Calculated properties

r2SCAN+U gives YCrNpO6 (#163) an EFG tensor eigenvalue V_zz for O of -3.95 ×10²¹ V/m², an O quadrupolar asymmetry parameter η_Q of 0.57, a magnitude of C_Q(O) of 2.44 MHz and a max. NQR freq. (O) of 0.694 MHz.
r²SCAN gives Sr3Al2(SeO3)6 (#167) an EFG tensor eigenvalue V_zz for Sr of -6.70 ×10²¹ V/m², a Sr quadrupolar asymmetry parameter η_Q of 0.84, a magnitude of C_Q(Sr) of 49.4 MHz, a max. NQR freq. (Sr) of 7.74 MHz, an EFG tensor eigenvalue V_zz for Se of -36.6 ×10²¹ V/m² and a Se quadrupolar asymmetry parameter η_Q of 0.14.
r2SCAN+rVV10 gives Na2HgSe2 (#139) an EFG tensor eigenvalue V_zz for Na of 1.51 ×10²¹ V/m², a Na quadrupolar asymmetry parameter η_Q of 0.00, a magnitude of C_Q(Na) of 3.79 MHz, a max. NQR freq. (Na) of 1.90 MHz, an EFG tensor eigenvalue V_zz for Se of 36.5 ×10²¹ V/m² and a Se quadrupolar asymmetry parameter η_Q of 0.00.
r²SCAN gives ordered Hf0.25Ti0.75Si (#6) an EFG tensor eigenvalue V_zz for Hf of -5.33 ×10²¹ V/m², a Hf quadrupolar asymmetry parameter η_Q of 0.26, a magnitude of C_Q(Hf) of 434 MHz and a max. NQR freq. (Hf) of 92.4 MHz.
r²SCAN predicts that Li4Sr3Ge2N6 (#12) has an EFG tensor eigenvalue V_zz for Li of 0.25 ×10²¹ V/m², a Li quadrupolar asymmetry parameter η_Q of 0.21, a magnitude of C_Q(Li) of 0.240 MHz, a max. NQR freq. (Li) of 0.121 MHz, an EFG tensor eigenvalue V_zz for Ge of 10.2 ×10²¹ V/m² and a Ge quadrupolar asymmetry parameter η_Q of 0.94.
r²SCAN gives Ba3Fe2O5Te (#123) an EFG tensor eigenvalue V_zz for Fe of 3.75 ×10²¹ V/m², a Fe quadrupolar asymmetry parameter η_Q of 0.00, an EFG tensor eigenvalue V_zz for Te of 19.7 ×10²¹ V/m² and a Te quadrupolar asymmetry parameter η_Q of 0.00.
r²SCAN predicts that YAlTeO6 (P-31c) has an EFG tensor eigenvalue V_zz for Te of 2.42 ×10²¹ V/m², a Te quadrupolar asymmetry parameter η_Q of 0.00, an EFG tensor eigenvalue V_zz for O of 10.1 ×10²¹ V/m², an O quadrupolar asymmetry parameter η_Q of 0.50, a magnitude of C_Q(O) of 6.23 MHz and a max. NQR freq. (O) of 1.79 MHz.
r2SCAN+U predicts that K3CaPu2O6 (#12) has an EFG tensor eigenvalue V_zz for Ca of 2.95 ×10²¹ V/m², a Ca quadrupolar asymmetry parameter η_Q of 0.20, a magnitude of C_Q(Ca) of 2.91 MHz and a max. NQR freq. (Ca) of 0.621 MHz.
r²SCAN predicts that IrZnIn2 (#194) has an EFG tensor eigenvalue V_zz for Zn of 12.1 ×10²¹ V/m², a Zn quadrupolar asymmetry parameter η_Q of 0.00, a magnitude of C_Q(Zn) of 35.8 MHz, a max. NQR freq. (Zn) of 10.7 MHz, an EFG tensor eigenvalue V_zz for In of -6.15 ×10²¹ V/m² and an In quadrupolar asymmetry parameter η_Q of 0.00.
r²SCAN gives Gd3Ni6Si2 (#229) an EFG tensor eigenvalue V_zz for Gd of 16.3 ×10²¹ V/m², a Gd quadrupolar asymmetry parameter η_Q of 0.01, a magnitude of C_Q(Gd) of 502 MHz, a max. NQR freq. (Gd) of 251 MHz, an EFG tensor eigenvalue V_zz for Ni of 1.77 ×10²¹ V/m² and a Ni quadrupolar asymmetry parameter η_Q of 0.23.
r²SCAN predicts that AlSbO4 (#109) has an EFG tensor eigenvalue V_zz for Al of -0.58 ×10²¹ V/m², an Al quadrupolar asymmetry parameter η_Q of 0.58, a magnitude of C_Q(Al) of 2.07 MHz, a max. NQR freq. (Al) of 0.587 MHz, an EFG tensor eigenvalue V_zz for Sb of -5.92 ×10²¹ V/m² and a Sb quadrupolar asymmetry parameter η_Q of 0.84.
r²SCAN gives Y2InGa9 (P4/mmm) an EFG tensor eigenvalue V_zz for Y of 0.46 ×10²¹ V/m², an Y quadrupolar asymmetry parameter η_Q of 0.00, an EFG tensor eigenvalue V_zz for In of 4.17 ×10²¹ V/m², an In quadrupolar asymmetry parameter η_Q of 0.00, a magnitude of C_Q(In) of 77.8 MHz and a max. NQR freq. (In) of 13.0 MHz.